Within r²SCAN+rVV10, Ba$_5$H$_4$S$_2$ [R$\bar{3}$m] is found to have a total magnetic moment per atom of 0.2 μB/atom.
MgMnSn4 [I4/mcm] was studied in r²SCAN, where its log-log slope of magnetic moment versus volume equals 0.80 and its bulk modulus −V(∂P/∂V) equals 51.3 GPa.